Simulation summary

PET-OMAD-S+D3(BJ) (machine-learned potential) gives BeZn2CdSe4 in P-42m an atomic volume of 21.5 Å³/atom. HSE gives Ta2Pt3 in I4/mmm a bulk elastic modulus of 258 GPa. r²SCAN0 gives zinc-blende GaSb in F-43m (+6.75% shear strain between [110] and [001]) a strain energy per atom of 19.90 meV atom⁻¹ and a shear stress component of 3.469 GPa. SG4 predicts that RbTl3Si2Se6 in P1 has a calculated energy gap of 1.77 eV.